When hexagonal zirconium manganese telluride (Zr6MnTe2) in P-62m, no. 189 is calculated with DFT (PBE) (remark: doubtful), the volume is 21 A^3/atom.
We ran PBE+U on orthorhombic Gd-Co-Ga compound Gd3Co3Ga in Cmcm, no. 63 and found that its magnetic moment per atom is 2.9 μ_B/atom.